Simulation summary

With r2SCAN+D4, we obtain for antimonyl chloride (Pnma) a calculated density of 3.93 g/cm³ and a formation energy with respect to competing phases of 34 meV/atom. In experiments on SbOCl (P21/c), the density is 4.31 g/cm³.
Calculations on RbTlTiO3 (Cmcm) with r2SCAN yield a calculated density of 5.57 g/cm³, a formation energy with respect to competing phases of 13 meV/atom and a crystal binding energy relative to isolated atoms of 5.01 eV per atom.
Calculations on NaCdP (P63/mmc) with r2SCAN+rVV10 yield a calculated density of 4.21 g/cm³ and a crystal binding energy relative to isolated atoms of 2.38 eV per atom.
Calculations on Au5InLa (I-4m2) with r2SCAN yield a calculated density of 14.29 g/cm³, a formation energy with respect to competing phases of -34 meV/atom, a crystal binding energy relative to isolated atoms of 3.92 eV per atom and a density of states at the Fermi energy of 0.44 per eV per atom.
Calculations on cubic rubidium cadmium trifluoride (Pm-3m) with r2SCAN yield a calculated density of 4.90 g/cm³. As measured, it has a density of 4.971 g/cm³ (perovskite (cubic), 298 K, X-ray).
With r2SCAN+rVV10, we obtain for plumboselite (O5Pb3Se) a calculated density of 8.08 g/cm³, a formation energy with respect to competing phases of -19 meV/atom and a crystal binding energy relative to isolated atoms of 4.15 eV per atom. In experiments on O5Pb3Se (Cmc21), the density is 7.98 g/cm³ (orthorhombic, X-ray density).
With r2SCAN, we obtain for MgSb2O4 (P42/mbc) a calculated density of 5.11 g/cm³, a formation energy with respect to competing phases of -53 meV/atom and a crystal binding energy relative to isolated atoms of 4.51 eV per atom. Measurements on it find a density of 5.09 g/cm³.
Calculations on Na5O16PrW4 (I4_1/a) with r2SCAN yield a calculated density of 5.40 g/cm³ and a formation energy with respect to competing phases of 0 meV/atom.
With r2SCAN+rVV10, we obtain for K2SeBr6 (P4/mnc) a calculated density of 3.83 g/cm³, a formation energy with respect to competing phases of -49 meV/atom and a crystal binding energy relative to isolated atoms of 2.51 eV per atom.
Calculations on Cl3LiMg (R3c) with r2SCAN yield a calculated density of 2.30 g/cm³ and a crystal binding energy relative to isolated atoms of 3.54 eV per atom.
With BEEF-vdW, we obtain for CsCl-type CdYb a calculated density of 8.40 g/cm³ and a density of states at the Fermi energy of 0.93 per eV per atom.
Calculations on L-FMg2N with r2SCAN+rVV10 yield a calculated density of 3.12 g/cm³, a formation energy with respect to competing phases of 1 meV/atom and a crystal binding energy relative to isolated atoms of 4.39 eV per atom. Experimentally, FMg2N (I41/amd) has a density of 3.07 g/cm³ (tetragonal, X-ray density, powder X-ray diffraction).
Calculations on NaCl-type tin(II) telluride with vdW-DF3-opt2 yield a calculated density of 6.36 g/cm³, a formation energy with respect to competing phases of -62 meV/atom and a density of states at the Fermi energy of 0.00 per eV per atom. As measured, it has a density of 6.478 g/cm³.
Calculations on potassium metal (P6_3/mmc) with r2SCAN yield a calculated density of 0.82 g/cm³, a formation energy with respect to competing phases of 30 meV/atom, a crystal binding energy relative to isolated atoms of 0.82 eV per atom and a density of states at the Fermi energy of 0.84 per eV per atom. Experimentally, K (Im-3m) has a density of 860 kg/m³, or 0.86 g/cm³ (at STP) and a cohesive energy of 90 kJ/mol (0 K).
With PBEsol, we obtain for La4YAcIn2 (I4/mmm) a calculated density of 7.36 g/cm³ and a density of states at the Fermi energy of 1.35 per eV per atom.
With r2SCAN+U, we obtain for PbNiO3 (R3c) a calculated density of 8.81 g/cm³ and a formation energy with respect to competing phases of -19 meV/atom.
Calculations on C4N4Na2Pd (P-1) with r2SCAN yield a calculated density of 2.26 g/cm³, a formation energy with respect to competing phases of 136 meV/atom and a crystal binding energy relative to isolated atoms of 5.21 eV per atom.
With r2SCAN+rVV10, we obtain for LuCl3 (Fm-3m) a calculated density of 5.97 g/cm³, a formation energy with respect to competing phases of 666 meV/atom and a crystal binding energy relative to isolated atoms of 4.09 eV per atom. In the lab, LuCl3 (monoclinic, C2/m) shows a density of 3.98 g/cm³ (298 K, X-ray density).
With PBEsol, we obtain for LiPd2Zn (Fm-3m) a calculated density of 9.01 g/cm³ and a density of states at the Fermi energy of 0.18 per eV per atom.
Calculations on Ag2In (Cmcm) with r2SCAN yield a calculated density of 9.66 g/cm³, a crystal binding energy relative to isolated atoms of 2.76 eV per atom and a density of states at the Fermi energy of 0.269 per eV per atom.
Calculations on B6Fe2Lu (Immm) with r2SCAN yield a calculated density of 7.46 g/cm³, a formation energy with respect to competing phases of 40 meV/atom, a crystal binding energy relative to isolated atoms of 6.08 eV per atom and a density of states at the Fermi energy of 0.23 per eV per atom.
Calculations on tantalum oxyphosphate (Pna2_1) with r2SCAN yield a calculated density of 4.77 g/cm³, a formation energy with respect to competing phases of -174 meV/atom and a crystal binding energy relative to isolated atoms of 6.46 eV per atom.
Calculations on BiO4ThY2 (P4/mmm) with r2SCAN yield a calculated density of 7.78 g/cm³, a crystal binding energy relative to isolated atoms of 6.87 eV per atom and a density of states at the Fermi energy of 0.075 per eV per atom.
With r2SCAN+D4, we obtain for Ga3Rh (Cmcm) a calculated density of 8.59 g/cm³, a formation energy with respect to competing phases of 141 meV/atom and a density of states at the Fermi energy of 0.30 per eV per atom.
Calculations on A-type yttria (P-3m1) with r2SCAN yield a calculated density of 5.54 g/cm³, a formation energy with respect to competing phases of 55 meV/atom and a crystal binding energy relative to isolated atoms of 7.17 eV per atom. As measured, Y2O3 (Ia-3) has a cohesive energy of 7.257 eV per atom (heats of formation). As measured, Y2O3 (bcc, Ia-3) has a density of 5.03 g/cm³.
Calculations on Li2PtSn (P4_2/mmc) (ISPIN = 1) with r2SCAN yield a calculated density of 8.58 g/cm³, a crystal binding energy relative to isolated atoms of 3.68 eV per atom and a density of states at the Fermi energy of 0.238 per eV per atom.
Calculations on Ba2H6Mg (P-3m1) with r2SCAN yield a calculated density of 3.99 g/cm³, a formation energy with respect to competing phases of -23 meV/atom and a crystal binding energy relative to isolated atoms of 2.77 eV per atom.
With r2SCAN, we obtain for BBeLiN2 (Pc) a calculated density of 2.00 g/cm³ and a crystal binding energy relative to isolated atoms of 5.34 eV per atom.
Calculations on thallium antimony telluride (R-3m) with r2SCAN yield a calculated density of 7.05 g/cm³, a formation energy with respect to competing phases of -24 meV/atom and a crystal binding energy relative to isolated atoms of 2.54 eV per atom. As measured, it has a density of 7.26 g/cm³.
With r2SCAN, we obtain for La2NCl3 (Ibam) a calculated density of 4.46 g/cm³, a formation energy with respect to competing phases of -76 meV/atom and a crystal binding energy relative to isolated atoms of 5.31 eV per atom.
With r2SCAN, we obtain for CaGe4Sb3Te2 (R-3m) a calculated density of 6.02 g/cm³, a formation energy with respect to competing phases of 262 meV/atom, a crystal binding energy relative to isolated atoms of 3.12 eV per atom and a density of states at the Fermi energy of 0.36 per eV per atom.
With r2SCAN, we obtain for AsNiRh (P4/nmm) a calculated density of 10.01 g/cm³, a formation energy with respect to competing phases of -42 meV/atom, a crystal binding energy relative to isolated atoms of 4.75 eV per atom and a density of states at the Fermi energy of 0.14 per eV per atom. Experimentally, it has a density of 10.19 g/cm³ (zaccariniite, Cu2Sb type, calculated from X-ray cell).